Simulation summary

We ran rev-vdW-DF2 on one Br-for-Si substitution 1.4 Å deep in NiSi₂(111) with Si termination (relaxed Br position: off-site) (remark: this method missed its lab check on pure metals; metastable, as the impurity lies over 1 eV lower away from the site) and found that its substitution energy (Br taken from gaseous HBr minus ½ H2, Si returned to solid Si) is 2.91 eV and its segregation energy (from the like site 4.6 Å deep, negative if this site is favored) is -0.19 eV.

We ran r2SCAN with a full core hole on the mean spectrum of 8 random O atoms in amorphous 5:1:3 indium-gallium-zinc oxide (sample 2, generated by quenching, no defect introduced, smeared by 1 eV, energy axis anchored to the peak position measured for ZnO) (remark: such values missed their lab check; a learned potential made the glass) and found that its onset of the O K-edge absorption (where the cross-section reaches 0.25 Mb) is 531.74 eV, its centroid of the O K-edge absorption (over 528 to 548 eV) is 538.38 eV, its peak energy of the O K-edge absorption (1st of 2 peaks) is 533.8 eV and its peak energy of the O K-edge absorption (2nd of 2 peaks) is 537.0 eV.

We ran r2SCAN meta-GGA on an O atom (neighbours Ga at 2.03 Å (which has 5 O), Zn at 2.07 Å (4 O), In at 2.13 Å (6 O), In at 2.25 Å (5 O); 2.52 Å from the defect) at an O vacancy holding two H (charge 0; as two H on metals; the missing O was bonded to 2 In and 1 Ga; nearest metals Ga at 1.8 Å, In at 2.1 Å, Zn at 3.0 Å, In at 3.2 Å and Zn at 3.4 Å) in amorphous In-Ga-Zn oxide (In:Ga:Zn = 5:1:6) (remark: such values missed their lab check; a learned potential made the glass; includes a lasting rearrangement of the glass) and found that its quadrupole coupling C_Q of ¹⁷O is -2.19 MHz and its field-gradient asymmetry η is 0.32.

We ran LAK on r2SCAN geometries on a Zn atom (bonded to 4 O; 3.60 Å from the defect) at an O vacancy holding two H (charge 0; as two H on metals; the missing O was bonded to 4 In; nearest metals In at 2.3 Å, In at 2.6 Å, In at 2.6 Å, In at 2.8 Å and Zn at 3.0 Å) in amorphous In-Zn oxide (In:Zn = 1:2) (remark: such values missed their lab check; a learned potential made the glass) and found that its quadrupole coupling C_Q of ⁶⁷Zn is 34.0 MHz.

We ran HSE06 hybrid DFT on F at an interstitial site in zinc-blende AlSb (remark: a lower state may be missing; spin-orbit coupling matters here, and is left out; this method missed its lab check) and found that its transition level above valence band (+1/-1) is 0.23 eV and its transition level below conduction band (+1/-1) is 1.52 eV.

When a substitutional Ag dopant in diamond cubic Si (Fd3̄m) (net charge +1 e) is calculated with HSE06 hybrid DFT (remark: rough, as its electronic state depends on the k-points), the distance from Ag to Si (the 4 nearest Si) is 2.49 Å.

When gaseous Cu(NMe2)2⁻ (singlet, anion of: bis(dimethylamido)copper) is calculated with ωB97X-D3(BJ), the Hirshfeld charge on the Cu atom is 0.23 e and the Hirshfeld charge on each dimethylamido ligand is -0.61 e.

When the gas-phase dissociative electron attachment e⁻ + GaH2(SMe) → GaH2⁻ + SMe is calculated with ωB97M-V//ωB97X-D3(BJ) (remark: not checked against measurements), the thermochemical threshold energy at 0 K is 2.34 eV.

We ran a collision-limit estimate on PBE0-D3(BJ) on the gas-phase reaction InH2(OEt) → InH2 + OEt (remark: not checked against measurements) and found that its log10 of an upper bound on the high-pressure rate constant in s⁻¹ (200 °C) is -15.5, its log10 of an upper bound on the high-pressure rate constant in s⁻¹ (300 °C) is -9.6 and its log10 of an upper bound on the high-pressure rate constant in s⁻¹ (400 °C) is -5.5.

We ran r2SCAN-D4//PBE0-D3(BJ) on the gas-phase reaction NbF5 → NbF4 + F (remark: not checked against measurements) and found that its bond dissociation enthalpy at 298 K is 535.6 kJ/mol.

We ran transition-state theory on optB88-vdW//r2SCAN+rVV10 on the reaction [C4H10O3P]H* + MoO2Cl2 → [C4H10O3P]MoO2Cl* + HCl at a full inhibitor layer of butylphosphonic acid (bound by BuPO3H2 + OH* → PC4H10O3* + H2O; 4.5 per nm²) on hydroxylated monoclinic ZrO2(-111), with 4.5 bridging OH per nm² (1.33 nm² cell, gas at 10 Pa) (remark: not checked against measurements; an unconfirmed saddle; the reference layer relaxed to a lower form; with estimated vibrations) and found that its Arrhenius activation energy of the reaction from the adsorbed state (400 °C) is 0.79 eV, its log10 of the rate constant of the reaction from the adsorbed state in s⁻¹ (400 °C) is 6.5 and its log10 of the reaction probability per collision (400 °C) is -6.1.

When a free-standing 1.84 nm thick (111) film of CoSi2 (Fm-3m) (18 atomic layers, both faces Si-terminated and cut 0.77 Å above the next Co layer, with 8.2 O atoms/nm² adsorbed in an ordered layer on the top face, 300 K, current along [10-1], by projection on atomic spheres) is calculated with r2SCAN meta-GGA, the share of the ballistic conductance (layer 6 from the top, Si) is 1.5 %, the share of the ballistic conductance (layer 7 from the top, Si) is 1.6 %, the share of the ballistic conductance (layer 8 from the top, Co) is 12.1 %, the share of the ballistic conductance (layer 9 from the top, Si) is 1.6 %, the share of the ballistic conductance (layer 10 from the top, Si) is 1.4 % and the share of the ballistic conductance (layer 11 from the top, Co) is 12.2 %.

We ran transition-state theory on HSE06-D3(BJ)//r2SCAN+rVV10 on tricarbonyl(trimethylenemethane)ruthenium adsorbed on a full inhibitor layer of aniline (bound by aniline + OH* → C6H6N* + H2O; 4.2 per nm²), less one molecule per cell, on Cu₂O(100) with a bridging OH density of 5.6 nm⁻², as a model of the native oxide on Cu (A = 1.43 nm² per cell) (remark: not checked against measurements; with estimated vibrations) and found that its Arrhenius activation energy of molecular desorption (250 °C) is 0.56 eV, its log10 of the rate constant of molecular desorption in s⁻¹ (150 °C) is 10.8, its log10 of the rate constant of molecular desorption in s⁻¹ (250 °C) is 12.2 and its log10 of the rate constant of molecular desorption in s⁻¹ (350 °C) is 13.0.

When the gas-phase abstraction Al(CH3)2Cl + H → Al(CH2)(CH3)Cl + H2 is calculated with PW6B95-D3(BJ)//ωB97X-D3(BJ) (remark: the same calculation in ωB97M-V missed its lab check on activation energies), the activation enthalpy at 298 K (from separated reactants, doublet path) is 22.9 kJ/mol.

When a C atom (in C4H10O2Si; bonded to 2 H, O and C; one of 2 alike) of the adsorbed product of the step O-H* + O-Si(OEt)3* → (O)2Si(OEt)2* + EtOH (earlier: Si(OEt)4 binds at O-H and loses OEt as EtOH) on amorphous SiO2 with 4.1 OH per nm² (coverage 0.69 per nm²) is calculated with HSE06 ΔSCF on r2SCAN+rVV10 geometries (remark: its lab check passed, but had no case like this; one small patch, and a learned potential made the glass; the surface is metastable, as it has a lower form; the product may have lower forms), the core-level C 1s binding energy (from the vacuum level of the adsorbate-free surface, calibrated to one measured line) is 292.27 eV.

We ran HSE06 hybrid DFT on In-site Sb in free-standing InSe single layer (remark: such values missed their lab check) and found that its transition level above valence band (+2/+1) is 0.33 eV, its transition level below conduction band (+2/+1) is 1.94 eV, its transition level relative to the vacuum level (+2/+1) is -6.10 eV, its transition level above valence band (+1/0) is 0.83 eV, its transition level below conduction band (+1/0) is 1.44 eV and its transition level relative to the vacuum level (+1/0) is -5.61 eV.